DFT results

| crystal | functional | remark | segregation energy referenced to the identical defect in bulk TiN (negative values favor segregation) [eV] |
|---|---|---|---|
| diffusion of the F interstitial or interstitialcy along the Σ3 (111)[1-10] symmetric tilt grain boundary in rock-salt TiN | RPBE | not checked against measurements | -1.89 |